{"compound": "Eu2CaTe3", "space_group": "P6322, No. 182", "method": "r2SCAN", "atomic volume [Å3/atom]": 35.1}
{"compound": "Co2ClF5", "space_group": "C2, No. 5", "method": "r2SCAN+U", "atomic volume [Å3/atom]": 13.7}
{"compound": "TbPtSn", "space_group": "P-62m", "method": "PBE", "atomic volume [Å3/atom]": 22.1}
{"compound": "TlGe2Te3", "space_group": "C2/m, No. 12", "method": "HSEsol", "atomic volume [Å3/atom]": 32.4}